{"compound": "titanium ruthenium oxide Ti2RuO6", "space_group": "P4_2/mnm, tetragonal", "method": "r2SCAN", "remark": "without LO-TO splitting", "ω_max(Γ) [cm⁻¹]": 790}